Computed values

[sX-LDA] CuGeF6 [P-1], -0.5% biaxial strain in the (001) plane: calculated band gap = 7.63 eV
[vdW-DF3-opt2] Mg2TeS [P-4m2]: calculated band gap = 1.63 eV
[HSE06] InGeCrF6 [P3]: largest spin moment on one atom = 2.578 μB
[PBEsol] Ga4PAs3 [P-4m2] (remark: without LO-TO splitting): top optical phonon = 349 cm-1
[PET-OMAD-S (machine-learned potential)] Y₂InGa [Amm2] (remark: without LO-TO splitting): top optical phonon = 188 cm-1
[HSE06] γ-WO₃ (remark: doubtful: the cells may differ in a second way, such as a distortion that only some of them made, so their differences needn't come from the stated change): lowest optical phonon at the zone centre (negative if imaginary) = 34.82 cm⁻¹
[PET-MAD-S 1.6 (machine-learned potential)] HfSnGe₂O₈ [Imm2]: shear modulus (Hill average) = 108.7 GPa, Young's modulus (Hill average) = 279.3 GPa, Poisson's ratio (Hill average) = 0.285, longitudinal speed of sound in a polycrystal = 7.049 km/s, transverse speed of sound in a polycrystal = 3.864 km/s, elastic Debye temperature = 579.4 K
[HSE06] CrCu₃Te₄ [P4̄3m]: calculated band gap = 0.00 eV
[HSE06] Sc2HfN [Immm]: density of states within about 0.2 eV of the Fermi level = 0.466 states/eV per atom, mean Fermi velocity = 3.900 10⁵ m/s
[r2SCAN] AgBiOTe [P4/nmm]: energy of formation = -0.62 eV/atom
[vdW-DF2] Ca3AsBrCl2 [P4/mmm] (remark: without LO-TO splitting): top optical phonon = 229 cm-1
[PET-OMat-S (machine-learned potential)] InAl2P2Sb [I-4m2], at 8 GPa: mean lattice thermal conductivity at 300 K = 14.61 W/(m K), lattice thermal conductivity across the c axis at 300 K = 16.82 W/(m K), mean lattice thermal conductivity at 300 K with a single isotope of each element = 14.69 W/(m K)
[r2SCAN] Ta₂NbC₂N [Cm]: volume = 11.3 Å³/atom
[WC] KInS [P21/m], +3% biaxial strain in the (001) plane: calculated band gap = 0.79 eV
[SG4] Zr₂GaS₄ [P2/m]: volume = 22.5 Å³/atom
[PBEsol] CdZn₃W₄O₁₆ [P2], constrained to the MgZn₃W₄O₁₆ lattice: static permittivity = 17.1